DFT results

| Formula | System | Theory | Remark | Core-level Ru 3d5/2 binding-energy shift (relative to the substrate's own line) [eV] | Initial-state part of the Ru 3d5/2 shift (relative to the substrate's own line) [eV] | Final-state (screening) part of the Ru 3d5/2 shift (relative to the substrate's own line) [eV] |
|---|---|---|---|---|---|---|
| clean RuAl(110) slab | surface Ru atom (bonded to 6 Al and 4 Ru, and to Si of the adsorbate; 0.1 Å above the adsorbate-free surface's top heavy atom) beside reacted SiH2 (split into SiH (on Ru) and H (on Ru)), coverage 1.00 per nm² | r²SCAN ΔSCF on r²SCAN+rVV10 geometries | its lab check passed, but had no case like this; other products may be lower | 0.23 | 0.20 | 0.03 |